{"formula": "N in place of O in the a-Ta₂O₅ stack between TiN(001) electrodes, with an added 5.2 O/nm²", "case": "interface 1, 2.0 Å from the electrode's outermost plane, site bonded to 1 Ta and 1 Ti, 8.6×10¹³ /cm²", "xc": "HSE", "remark": "one site in one model; not checked against measurements", "formation energy at the electrode's Fermi level (against N2 molecules and O2 molecules) [eV]": 3.69}
{"formula": "Al on Hf's site in a stack of monoclinic HfO2(010) between Mo(110) electrodes with 5.6 more O per nm²", "case": "3.3 Å from the electrode's outer plane at interface 1, in the monoclinic HfO2, at a site bonded to 7 O, 9.4×10¹³ per cm²", "xc": "HSE", "remark": "one site in one model; includes another atom's leaving its site; a hybrid's energy for a metal is a doubtful reference; not checked against measurements", "formation energy at the electrode's Fermi level (against fcc Al and hcp Hf) [eV]": 1.98}
{"formula": "Al_Ti substitution in the TiN(001)/amorphous Al₂O₃/TiN(001) sandwich", "case": "outermost electrode layer at interface 1, site coordinated by 5 N + 1 O, 8.6×10¹³ cm⁻²", "xc": "GGA-PBEsol", "remark": "one site in one model; not checked against measurements", "formation energy at the electrode's Fermi level (against fcc Al and hcp Ti) [eV]": 1.57}
{"formula": "O on N's site in a stack of amorphous HfO2 between TiN(001) electrodes with 5.2 more O per nm²", "case": "in the electrode's outer plane at interface 1, at a site bonded to 1 Hf + 5 Ti, 8.6×10¹³ per cm²", "xc": "r²SCAN", "remark": "one site in one model; not checked against measurements", "formation energy at the electrode's Fermi level (against O2 molecules and N2 molecules) [eV]": -2.39}
{"formula": "C_O defect in an MIM stack of orthorhombic Hf₀.₅Zr₀.₅O₂ between W(001) electrodes", "case": "outermost electrode layer at interface 1, site coordinated by 2 Hf + 1 W, 7.5×10¹³ cm⁻²", "xc": "GGA-PBEsol", "remark": "one site in one model; the defect moves or rebonds away from this site; not checked against measurements", "formation energy at the electrode's Fermi level (against graphite and O2 molecules) [eV]": 3.74}
{"formula": "interstitial O in a stack of amorphous Al2O3 between TaN(001) electrodes with 4.8 more O per nm²", "case": "3.3 Å inside the electrode from interface 1, 8.0×10¹³ per cm²", "xc": "LAK", "remark": "one site in one model; not checked against measurements", "formation energy at the electrode's Fermi level (against O2 molecules) [eV]": -1.46}
{"formula": "interstitial H in a stack of amorphous Al2O3 between Mo(110) electrodes", "case": "2.7 Å inside the electrode from interface 1, 8.9×10¹³ per cm²", "xc": "GGA-PBEsol", "remark": "one site in one model; not checked against measurements", "formation energy at the electrode's Fermi level (against H2 molecules) [eV]": 0.26}
{"formula": "interstitial O in a stack of monoclinic HfO₂(001) sandwiched between TaN(001) electrodes", "case": "in the electrode, 3.4 Å from interface 1, 7.5×10¹³ cm⁻²", "xc": "HSE", "remark": "one site in one model; includes a wider rearrangement of the stack; not checked against measurements", "formation energy at the electrode's Fermi level (against O2 molecules) [eV]": -2.06}
{"formula": "nitrogen vacancy in an O-excess (5.2 nm⁻²) stack of amorphous ZrO₂ between TiN(001) electrodes", "case": "N = 8.6×10¹³ cm⁻², inside the electrode at 4.3 Å from interface 1, first shell of 6 Ti", "xc": "LAK", "remark": "one site in one model; not checked against measurements", "formation energy at the electrode's Fermi level (against N2 molecules) [eV]": 3.05}
{"formula": "C on O's site in a stack of orthorhombic Hf0.5Zr0.5O2 between TiN(111) electrodes", "case": "1.4 Å from the electrode's outer plane at interface 1, at a site bonded to 3 Ti + 1 Zr, 6.3×10¹³ per cm²", "xc": "r²SCAN", "remark": "one site in one model; the defect moves or rebonds away from this site; not checked against measurements", "formation energy at the electrode's Fermi level (against graphite and O2 molecules) [eV]": 3.64}
{"formula": "substitutional La on the Hf site in the W(110)/m-HfO₂(010)/W(110) metal–insulator–metal stack", "case": "within the monoclinic HfO₂ layer, d = 10.5 Å from the electrode's outermost plane, interface 1, 7 O neighbours, 9.4×10¹³ cm^-2", "xc": "LAK", "remark": "one site in one model; not checked against measurements", "formation energy at the electrode's Fermi level (against double hcp La and hcp Hf) [eV]": 1.60}
{"formula": "C on O's site in a stack of amorphous HfO2 between Ti3AlC(001) electrodes", "case": "in the electrode's outer plane at interface 1, at a site bonded to 1 Al + 2 Hf, 7.2×10¹³ per cm²", "xc": "r²SCAN", "remark": "one site in one model; the defect moves or rebonds away from this site; includes a wider rearrangement of the stack; far spins add noise; not checked against measurements", "formation energy at the electrode's Fermi level (against graphite and O2 molecules) [eV]": 4.71}
{"formula": "interstitial H in a stack of amorphous Al₂O₃ between W(110) electrodes with 6.2 more O per nm²", "case": "in the electrode, 3.8 Å from interface 1, 8.8×10¹³ cm⁻²", "xc": "LAK", "remark": "one site in one model; not checked against measurements", "formation energy at the electrode's Fermi level (against H2 molecules) [eV]": 0.94}
{"formula": "O vacancy in a stack of amorphous SiO₂ sandwiched between Ru(0001) electrodes, with an excess of 1.1 O per nm²", "case": "within the amorphous SiO₂ layer, d = 8.0 Å from the electrode's outermost plane, interface 2, 2 Si neighbours, 10.5×10¹³ cm^-2", "xc": "HSE", "remark": "one site in one model; run without spin; not checked against measurements", "formation energy at the electrode's Fermi level (against O2 molecules) [eV]": 5.63, "scavenging energy to move this site's O into the electrode (negative if favourable) (between the electrode's inner atoms) [eV]": 6.79, "energy to move this site's O to the nearer interface (negative if favourable) [eV]": 2.77}
{"formula": "O_N in the TaN(001)/a-SiO₂/TaN(001) stack with 4.0 excess O per nm²", "case": "electrode plane in contact with the oxide, interface 1, first shell of 5 Ta, defect coverage 8.0×10¹³ cm⁻²", "xc": "HSE", "remark": "one site in one model; not checked against measurements", "formation energy at the electrode's Fermi level (against O2 molecules and N2 molecules) [eV]": -1.81}
{"formula": "a Pt vacancy in a stack of amorphous HfO2 between Pt(111) electrodes", "case": "in the electrode's outer plane at interface 1, at a site bonded to 1 O + 9 Pt, 9.9×10¹³ per cm²", "xc": "LAK", "remark": "one site in one model; run without spin; not checked against measurements", "formation energy at the electrode's Fermi level (against fcc Pt) [eV]": 0.06}